Formula, Case, Functional, Remark, Result
"fluorinated bixbyite In2O3(111), with 3.4 bridging F per nm²", "etch step *InF + HCl(g) → *InF-Cl + H (on 1 O) (HCl splitting its H-Cl bond), at a site with one In that starts bonded to O at 2.15, O at 2.16, O at 2.20, O at 2.25, O at 2.27 and F at 2.28 Å, 1.78 nm² cell", r2SCAN+rVV10, not checked against measurements; other bonds change too; the product isn't quite the equation's, energy change on forming the product from the separated reactants -1.47 eV
surface reaction CH3NH_ads → CH3_ads + NH_ads at the Al/Rh-terminated (110) surface of RhAl, -, optB88-vdW//rev-vdW-DF2, not checked against measurements, "energy change of the surface reaction, each species adsorbed on its own -0.09 eV"
"surface reaction SiHCl2_ads → SiHCl_ads + Cl_ads on CoSi(100), Co/Si termination", -, optB88-vdW//rev-vdW-DF2, not checked against measurements, "energy change of the surface reaction, each species adsorbed on its own 0.11 eV"
bare Cu(111) surface, "reaction SiMe2(C2H4CF3)(NMe2) → C7H15F3NSi* + H* (by C-H scission; SiMe2(C2H4CF3)(NMe2) = (dimethylamino)dimethyl(3,3,3-trifluoropropyl)silane), 0.88 nm² of surface per supercell", RPBE//r2SCAN+rVV10, not checked against measurements, adsorbed-product state energy with respect to the isolated reactants 1.52 eV
CH3C(C)CH(ads) → CH3CCH(ads) + C(ads) on mixed-terminated (Al/Sc) Al3Sc(111), -, r2SCAN+rVV10//rev-vdW-DF2, not checked against measurements; an adsorbed atom has sunk below the surface, "energy change of the surface reaction, each species adsorbed on its own -0.04 eV"
reaction Ru(tmm)(CO)2* → Ru(CO)2* + tmm* on Ru(0001) precovered with 9.8 O per nm², "1.02 nm² cell, tmm: trimethylenemethane", rev-vdW-DF2, this method puts whole depositions too far uphill, "energy change of the surface reaction, each species adsorbed on its own -0.53 eV"
reaction Mo(CH2CHCH2)* + O* → Mo(CH2CCH2)* + OH* on the Mo(321) surface, -, r2SCAN+rVV10//rev-vdW-DF2, this method puts whole depositions too far uphill, "energy change of the surface reaction, each species adsorbed on its own 0.66 eV"
"clean Si(001)-2×1, strained by +1.5% in its plane", "reaction N (adatom) + Si (top layer) → N (top layer) + Si (adatom) (an adatom's exchange into the top layer), 2.44 nm² cell", HSE06-D3(BJ)//r2SCAN+rVV10, not checked against measurements; its electronic state is in doubt, reaction energy 0.58 eV
fluorosilicate glass (SiOF) with 7% F (modelled as Si36F8O68), "reaction Si-O + H2O → Si-OH + H-O of one molecule with one Si-O bond, at one 1.62 Å bond picked as typical, with the attacked Si bonded to 4 O, and the leaving O to 2 Si at an angle of 150° to the bond", r2SCAN+rVV10, this method missed its lab check on reaction energies; the glass is a bond-switching model, product-state energy with the free molecule plus empty glass as the zero of energy (negative = more stable) 0.29 eV
"amorphous Si3N4 film surface with NH2 and NH site densities of 4.3 and 4.3 nm⁻², respectively", "reaction Mo(CO)6 → MoC6O6(NH2)* (in which the surface's Si-N bond parts, with what it took from the surface in brackets), 1.16 nm² of surface per supercell", HSE06-D3(BJ)//r2SCAN+rVV10, not checked against measurements; its edge-sharing tetrahedra may be unusually reactive; one patch of a glass that a learned potential made; the slab has a lower form, "annealed-surface reaction energy, separated reactants to adsorbed products -0.71 eV"
bare Pt(111) surface, "reaction HfCp2Cl2 → Hf(C5H5)2Cl* + Cl* (HfCp2Cl2 = dichlorobis(cyclopentadienyl)hafnium), 1.07 nm² of surface per supercell", r2SCAN+rVV10, not checked against measurements; its electronic state is in doubt, "annealed-surface reaction energy, separated reactants to adsorbed products -1.57 eV"
Cl-terminated Si(100)-(2×1) (one Cl per dimer atom), "etch step (*Si)2(*SiCl)Si• + CCl4(g) → (*Si)2(*SiCl)SiCl + CCl3(g) (the dangling bond taking Cl from CCl4), simulation box with 1.18 nm² in-plane area", RPBE//r2SCAN+rVV10, not checked against measurements, reaction energy from separated reactants to separated products -1.14 eV; adsorbed product complex energy with respect to the isolated reactants -1.03 eV; E_des of the gaseous product -0.11 eV
amorphous HfSiO4, "reaction Hf-O + H2O → Hf-OH + H-O of one molecule with one Hf-O bond, at one 2.01 Å bond picked for a low transition state, with the attacked Hf bonded to 6 O, and the leaving O to 1 Si and 1 Hf at an angle of 103° to the bond", r2SCAN on r2SCAN+rVV10 geometries, the same calculation in r2SCAN+rVV10 missed its lab check on reaction energies; a learned potential made the glass; other bonds change too; the search is unsure in glasses with a metal; the attacked bond doesn't fully break, product-state energy with the free molecule plus empty glass as the zero of energy (negative = more stable) -1.25 eV
C2H6* → 2 CH3* on the Si-terminated HfSi(210) surface (b < c < a), -, rev-vdW-DF2, not checked against measurements, "energy change of the surface reaction, each species adsorbed on its own 0.69 eV"
reaction cyclo[CH(SiCl)CHCHCHCH]* → cyclo[CH(Si)CHCHCHCH]* + Cl* on Mo/Si-terminated tetragonal MoSi2(110), -, RPBE//rev-vdW-DF2, not checked against measurements, "energy change of the surface reaction, each species adsorbed on its own -0.02 eV"
CH2N* decomposition to CH2* + N* on the Si termination of C49-TiSi2(021) in the a < c < b cell setting, -, rev-vdW-DF2, not checked against measurements, "energy change of the surface reaction, each species adsorbed on its own -0.55 eV"
CHCC(ads) → CH(ads) + C2(ads) on W(110), -, optB88-vdW//rev-vdW-DF2, not checked against measurements, "energy change of the surface reaction, each species adsorbed on its own -1.28 eV"
amorphous SiO2 with 4.1 OH/nm², "reaction O-H* + O-Si(OEt)3* → (O)2Si(OEt)2* + EtOH (later ligand exchange; following O-H* + Si(OEt)4 → O-Si(OEt)3* + EtOH; the grafted Si is bonded to one O of the surface), slab model with a 1.45 nm² lateral cell", r2SCAN+rVV10, not checked against measurements; one patch of a glass that a learned potential made, "energy change of reaction, final state = separated products 1.03 eV; reaction energy to infinitely separated products (best site among those sampled) 0.77 eV; ΔE_r to the adsorbed product state, prior to desorption 0.56 eV; desorption energy of the volatile product 0.47 eV"
"F-covered monoclinic HfO2(-111), 18.3 F atoms/nm²", "ligand transfer F* + SiCl2(CH3)2 → Cl* + SiFCl(CH3)2, which hands Cl to a top Hf atom (originally bonded to 5 F and 3 O), periodic surface cell, 1.31 nm² in area", r2SCAN+rVV10, "not checked against measurements; the ligand ends on another atom; the starting site has a lower form; the surface is metastable, as it has a lower form", reaction energy from the separated reactants to the separated products -0.02 eV
surface decomposition of SiHI2* to SiHI* + I* on the Si termination of CoSi2(111), -, RPBE//rev-vdW-DF2, not checked against measurements, "energy change of the surface reaction, each species adsorbed on its own -0.44 eV"
4H-SiC(0001) covered with H, "reaction H* + H* → H2(g) (recombinative desorption) at two neighbouring top atoms (Si-H and Si-H), slab model with a 0.98 nm² lateral cell", HSE06-D3(BJ)//r2SCAN+rVV10, not checked against measurements; a structure isn't fully relaxed; its electronic state is in doubt, "ΔE_r to the adsorbed product state, prior to desorption 3.31 eV; desorption energy of the volatile product 0.06 eV"
reaction cod* → cyclo[CH2CH2CHCHCH2CHCHCH]* + H* on Al-terminated θ-CuAl2(001), "cod: 1,5-cyclooctadiene", RPBE//rev-vdW-DF2, not checked against measurements, "energy change of the surface reaction, each species adsorbed on its own 0.51 eV"
surface reaction PtF6(ads) + SiH3(ads) → PtF5(ads) + SiH3F(ads) on Si-terminated PtSi(011) (lattice parameters b < a < c), -, rev-vdW-DF2, this method puts whole depositions too far uphill, "energy change of the surface reaction, each species adsorbed on its own -1.15 eV"
MoO(NH)Cl3* → MoO(HCl)NCl2* on the Mo/N-terminated β-Mo2N(001) surface, -, optB88-vdW//rev-vdW-DF2, this method puts whole depositions too far uphill, "energy change of the surface reaction, each species adsorbed on its own 1.43 eV"
amorphous TiO2 with 4.1 OH/nm², "reaction Ru(tmm)(CO)3 → Ru(tmm)(CO)2* + CO (Ru(tmm)(CO)3 = tricarbonyl(trimethylenemethane)ruthenium) at a full inhibitor layer of butanethiol (bound by BuSH + OH* → C4H9S* + H2O; 2.7 per nm²), less one molecule per cell,, 1.46 nm² of surface per supercell", ωB97M-V//r2SCAN+rVV10, not checked against measurements; its electronic state is in doubt; one patch of a glass that a learned potential made, reaction energy from the separated reactants to the separated products 0.69 eV
decomposition of adsorbed Al(CH3CH(CH2)CH3)F to adsorbed AlF and CH3CH(CH2)CH3 on the Al/Ni termination of NiAl(110), -, rev-vdW-DF2, this method puts whole depositions too far uphill, "energy change of the surface reaction, each species adsorbed on its own 0.74 eV"
surface decomposition of CH3I* to CH3* + I* on the Al termination of Al3Ta(110), -, optB88-vdW//rev-vdW-DF2, not checked against measurements, "energy change of the surface reaction, each species adsorbed on its own -1.69 eV"
surface reaction CHNCH_ads → HCN_ads + CH_ads at the Al/Co-terminated (110) surface of CoAl, -, RPBE//rev-vdW-DF2, not checked against measurements, "energy change of the surface reaction, each species adsorbed on its own -1.33 eV"
adsorbed RuCl4 + adsorbed H → adsorbed RuCl3 + adsorbed HCl on Ru/Si-terminated CsCl-type RuSi(110), -, rev-vdW-DF2, this method puts whole depositions too far uphill, "energy change of the surface reaction, each species adsorbed on its own 0.75 eV"
Al–F bond cleavage in adsorbed Al(N(CH3)2)F to give adsorbed Al(N(CH3)2) and F on Al/Ir-terminated IrAl(110), -, optB88-vdW//rev-vdW-DF2, this method puts whole depositions too far uphill, "energy change of the surface reaction, each species adsorbed on its own 1.21 eV"
reaction Ru(cyclo[CCHCHCHCH])(Cp)* → Ru(Cp)* + cyclo[CCHCHCHCH]* on Al-terminated RuAl(100), -, rev-vdW-DF2, this method puts whole depositions too far uphill, "energy change of the surface reaction, each species adsorbed on its own 0.02 eV"
reaction CHC* → CH* + C* on Si-terminated ZrSi2(021) (axes c < a < b), -, RPBE//rev-vdW-DF2, not checked against measurements, "energy change of the surface reaction, each species adsorbed on its own -0.70 eV"